According to SevenNet-0+D3(BJ) (machine-learned potential), Mo₄S₇Se [P3m1] has a formation enthalpy of -1.00 eV per atom.